Calculated properties

C6H4BrNO2Pb [C2/c, #15] by r2SCAN+rVV10 shifted to the HSE06 gap => refractive index at 589 nm (at 38° from c) 1.84, refractive index at 589 nm (along b) 2.03, refractive index at 589 nm (at 35° from a) 2.05
triclinic K2Mo4O13 by DFT-r2SCAN => nearest neighbours (Mo–O) 1.69 Å, nearest neighbours (K–O) 2.67 Å
Ti5Ni2Zn4 [Pbam] by DFT-r2SCAN => plasma frequency 2.49 eV, rms Fermi velocity 2.31 ×10⁵ m/s, resistivity times mean free path 21.7 ×10⁻¹⁶ Ω m², lowest plasma frequency 1.10 eV, highest plasma frequency 3.70 eV, resistivity times mean free path along best axis 11.4 ×10⁻¹⁶ Ω m²
Tm5Pt3 [P63/mcm, #193] by DFT-r2SCAN => plasma frequency 2.70 eV, rms Fermi velocity 2.75 ×10⁵ m/s, resistivity times mean free path 19.7 ×10⁻¹⁶ Ω m², lowest plasma frequency 2.29 eV, highest plasma frequency 3.36 eV, resistivity times mean free path along best axis 13.0 ×10⁻¹⁶ Ω m²
ZnGa3ON3 [P1] by r2SCAN+SOC => valence spin splitting 0.00 meV, conduction spin splitting 0.00 meV
CsAcSnS4 [P21/m, #11] by r2SCAN+rVV10 => energy above hull 5 meV/atom, cohesive energy 4.45 eV/atom, density 4.57 g/cm³, formation energy with spin-orbit coupling -1.538 eV/atom
Pb3SnTe4 [Pm-3m, #221] by GW (G0W0@HSE06) => computed band gap 0.48 eV
ZrNbCo2 [P21/m, #11] by DFT-r2SCAN => states at the Fermi level per eV per atom of its element (Zr 4d) 0.68, states at the Fermi level per eV per atom of its element (Nb 4d) 0.65, states at the Fermi level per eV per atom of its element (Co 3d) 0.44